First-principles data

Crystal	Space group	Case	Functional	Remark	Result
Ba24Mn7TaO40	#119	-	r2SCAN+U	the magnetic order is undecided	magnetization M 0.1 Bohr magnetons per atom
Pb7HfSn8Te16	#12	(001) surface plane	r2SCAN+rVV10	-	γ_surf 0.4 J/m²
Ba2Y2O5	#12	(100) surface plane	r2SCAN meta-GGA	-	γ_surf 0.6 J/m²
La2W2O9	#2	(100) surface plane	r2SCAN+rVV10	about 0.8 eV more on a face of like energy	semi-local DFT electron affinity (EA) 3.23 eV; ionisation energy I at the semilocal level 6.66 eV
Ti4WIr3	P4/mmm	-	r2SCAN meta-GGA	-	mean atomic volume 15 Å^3/atom
Sr3(AsO4)2	R-3m	-	r2SCAN+rVV10	-	density ρ 5.04 g cm⁻³; decomposition energy (negative if stable) -174 meV per atom; cohesive energy (E_coh) 5.26 eV atom⁻¹
YNiGe	#62	-	r2SCAN meta-GGA	-	enthalpy of formation -0.8 eV atom⁻¹
CuPt-ordered Ga0.5Al0.5As	-	-	r2SCAN+rVV10	-	flatness of the equilibrium crystal habit 1; Wulff-averaged surface energy 0.93 J/m²